Ir5Pt3 in P4/mmm (at 2.5 GPa) was studied in HSE06, where its theoretical band gap equals 0.00 eV.

Within DSH, AuNCO in P21/m is found to have a theoretical band gap of 4.23 eV.

monoclinic Hf2ZrTe5Se in Cm, monoclinic was studied in HSEsol, where its theoretical band gap equals 0.00 eV.

rhombohedral YSc3GaN5 in R3m, rhombohedral was studied in PBE0+SOC, where its theoretical band gap equals 2.01 eV.

Within BLYP, AgInGa4S4Se4 in P-42m is found to have a theoretical band gap of 0.18 eV.

Within B3LYP, monoclinic CaFeS2O8 in C2/m, monoclinic is found to have a theoretical band gap of 4.04 eV.

Within r²SCAN, tetragonal Hf4ZrTiSn2 in I4/mmm, tetragonal is found to have a theoretical band gap of 0.00 eV.

MgAgCuIn in F-43m was studied in HISS+SOC, where its theoretical band gap equals 0.00 eV.

Within ωB97X, rhombohedral CsPbBr3 in R-3c, rhombohedral (+3% biaxial strain in the (0001) plane, other dimensions held) is found to have a theoretical band gap of 6.76 eV.

Within LDA, Pd4AuCuSn2 in Amm2 is found to have a theoretical band gap of 0.00 eV.

Within HSE06, Ba2SiGeO6 in Fm-3m is found to have a theoretical band gap of 1.81 eV.

Within DD-r2SCANH, orthorhombic ZrSnO4 in Cmmm, orthorhombic (1 + 1 superlattice) is found to have a theoretical band gap of 4.90 eV.

2H-WSe2 in P63/mmc (at 0.5 GPa) was studied in DD-RSH-CAM, where its theoretical band gap equals 1.40 eV. Experiment gives WSe2 (2H, P63/mmc) at ambient pressure a band gap of 1.2 eV (bulk, indirect).

Within HSE06, cubic RbTaO3 in Pm-3m, cubic is found to have a theoretical band gap of 3.40 eV.

orthorhombic Hf4PdAg in Cmmm, orthorhombic was studied in PBEsol+DMFT, where its theoretical band gap equals 0.00 eV.

SrZn2InSi in I4mm was studied in OFR2, where its theoretical band gap equals 0.00 eV.